Crystal & Symmetry & Functional & N(E$_F$) [per eV per atom] \\
\hline
Ca$_2$Cu$_9$Zn$_3$ & C222 & r2SCAN & 0.36 \\